Simulation summary

formula, symmetry, method, calculated energy band gap [eV]
Ca₂Cs₂BrCl₅, P4/m, G0W0 with spin-orbit coupling, 8.20